Computed values

Within GLLB-SC, SnGe3Se4 (Pm) (-3.6% uniaxial strain along [010]) (remark: doubtful: the result may have an error that comes from the set-up or the analysis) is found to have a conduction-band effective mass of 0.50 m_e. Within GGA-PBEsol, wurtzite-derived zinc silicon nitride (pressure: 15 GPa) is found to have a mean atomic volume of 9.6 Å^3/atom. Mo2STe3 (P3m1) was studied in rev-vdW-DF2, where its mean atomic volume equals 23.2 Å^3/atom. LuInAl2As4 (#123) was studied in GGA-PBEsol, where its D(E) averaged from about 0.2 eV below to about 0.2 eV above E_F equals 0.321 states/eV per atom. Within GGA-PBE, a 2D slab of WSSe is found to have an enthalpy of formation of -0.70 eV/atom. Within GGA-PBE, GeSiN2O (#9) (biaxial ε_∥ = +1.5%, (100) plane) is found to have a conduction-band effective mass of 0.42 m_e. Pd5TlSe (#123) was studied in GGA-PBEsol, where its computed VBM–CBM gap equals 0.00 eV. MgSnAs2 (R3m) (-4.5% uniaxial strain along [0001]) was studied in GGA-PBE (remark: doubtful), where its D(E) averaged from about 0.2 eV below to about 0.2 eV above E_F equals 0.056 states/eV per atom. ordered Ga0.5Al0.5As (#21) was studied in PET-OMat-S (machine-learned potential), where its enthalpy of formation equals -0.41 eV/atom. Within GFN1-xTB (tight binding), alpha-titanium (#194) (biaxial ε_∥ = -2.4%, (0001) plane) (remark: without LO-TO splitting) is found to have an ω_max(Γ) of 306 1/cm. In experiments on WS2 (2H, P63/mmc), the band gap is 1.35 eV (single crystal, 300 K, indirect, optical absorption). Within revTPSS, tungsten disulfide (#122) is found to have a computed VBM–CBM gap of 0.00 eV. Within GGA-PBE, ordered Hf0.5Zr0.5O2 (#115) ((001) plane strained biaxially by +3.6%, remaining dimensions unchanged) (remark: without LO-TO splitting) is found to have an ω_max(Γ) of 588 1/cm. Within GW (G0W0 from LDA), wurtzite beryllium sulfide (pressure: 5 GPa) is found to have a computed lowest direct bandgap of 6.764 eV. SiGe (I-4m2) (+3% uniaxial strain along [110], other dimensions held) was studied in r²SCAN, where its computed lowest direct bandgap equals 0.633 eV. Cu3Sn (#59) (pressure: 3 GPa) was studied in GGA-PBE, where its D(E) averaged from about 0.2 eV below to about 0.2 eV above E_F equals 0.275 states/eV per atom. Within rSCAN, PbCaHfSnO6 (#216) is found to have a computed lowest direct bandgap of 3.888 eV.